Computed values

At the r²SCAN + transition-state theory level, interstitial H in amorphous In-Ga-Zn oxide (In:Ga:Zn = 3:1:2) (mean over samples) (remark: a learned potential made the glass; the activation energy is too high, to judge by measurements) shows a log₁₀ Dq (cm² s⁻¹), q = +1, at 100 °C of -17.3, a log₁₀ Dq (cm² s⁻¹), q = +1, at 200 °C of -14.0 and a log₁₀ Dq (cm² s⁻¹), q = +1, at 300 °C of -11.9.

According to HISS + transition-state theory with r²SCAN prefactors, H_i in a-In-Mg-O (In:Mg = 5:1) (independent structural model 2 with 145 atoms) (remark: a learned potential made the glass; the activation energy is too high, to judge by measurements on In-Ga-Zn oxides) has a log₁₀ Dq (cm² s⁻¹), q = +1, at 100 °C of -21.1, a log₁₀ Dq (cm² s⁻¹), q = +1, at 200 °C of -16.8, a log₁₀ Dq (cm² s⁻¹), q = +1, at 300 °C of -14.1 and a log₁₀ Dq (cm² s⁻¹), q = +1, at 400 °C of -12.1.

At the HISS + transition-state theory with r²SCAN prefactors level, interstitial H in amorphous In-Ga-Mg oxide (In:Ga:Mg = 1:1:1) (154-atom sample no. 6) (remark: a learned potential made the glass; the activation energy is too high, to judge by measurements on In-Ga-Zn oxides) shows a log₁₀ Dq (cm² s⁻¹), q = +1, at 100 °C of -17.6, a log₁₀ Dq (cm² s⁻¹), q = +1, at 200 °C of -14.0, a log₁₀ Dq (cm² s⁻¹), q = +1, at 300 °C of -11.8 and a log₁₀ Dq (cm² s⁻¹), q = +1, at 400 °C of -10.2.

According to HSE06 + transition-state theory with r²SCAN prefactors, hydrogen interstitial (H_i) in a-In-Ga-Zn-O with In:Ga:Zn = 1:2:1 (independent structural model 5 with 171 atoms) (remark: a learned potential made the glass; the activation energy is too high, to judge by measurements; the highest saddle's energy is only estimated) has a log₁₀ D_eff (cm² s⁻¹) at 100 °C, accounting for trapping in charge state -1, with the Fermi level at the conduction-band minimum of -16.0, a log₁₀ D_eff (cm² s⁻¹) at 200 °C, accounting for trapping in charge state -1, with the Fermi level at the conduction-band minimum of -12.9, a log₁₀ D_eff (cm² s⁻¹) at 300 °C, accounting for trapping in charge state -1, with the Fermi level at the conduction-band minimum of -10.9 and a log₁₀ D_eff (cm² s⁻¹) at 400 °C, accounting for trapping in charge state -1, with the Fermi level at the conduction-band minimum of -9.6.

According to r²SCAN + transition-state theory, H_i in a-In-Zn-O (In:Zn = 1:3) (independent structural model 3 with 153 atoms) (remark: a learned potential made the glass; the activation energy is too high, to judge by measurements) has a log₁₀ Dq (cm² s⁻¹), q = +1, at 100 °C of -19.9.

According to HSE06 (relaxed in HSE06) + transition-state theory with r²SCAN prefactors, interstitial H in amorphous In-W oxide (In:W = 5:1) (mean over samples) (remark: a learned potential made the glass; the activation energy is too high, to judge by measurements on In-Ga-Zn oxides) has a log₁₀ D_eff (cm² s⁻¹) at 100 °C, accounting for trapping in charge state -1, with the Fermi level at the conduction-band minimum of -18.8, a log₁₀ D_eff (cm² s⁻¹) at 200 °C, accounting for trapping in charge state -1, with the Fermi level at the conduction-band minimum of -15.1, a log₁₀ D_eff (cm² s⁻¹) at 300 °C, accounting for trapping in charge state -1, with the Fermi level at the conduction-band minimum of -12.6 and a log₁₀ D_eff (cm² s⁻¹) at 400 °C, accounting for trapping in charge state -1, with the Fermi level at the conduction-band minimum of -10.9.

According to HSE06 + transition-state theory with r²SCAN prefactors, hydrogen interstitial (H_i) in low-density amorphous InGaZnO4, density 4.75 g/cc (independent structural model 6 with 168 atoms) (remark: a learned potential made the glass; the activation energy is too high, to judge by measurements) has a log₁₀ D_eff (cm² s⁻¹) at 100 °C, accounting for trapping in charge state -1, with the Fermi level at the conduction-band minimum of -20.1, a log₁₀ D_eff (cm² s⁻¹) at 200 °C, accounting for trapping in charge state -1, with the Fermi level at the conduction-band minimum of -16.3 and a log₁₀ D_eff (cm² s⁻¹) at 300 °C, accounting for trapping in charge state -1, with the Fermi level at the conduction-band minimum of -13.7.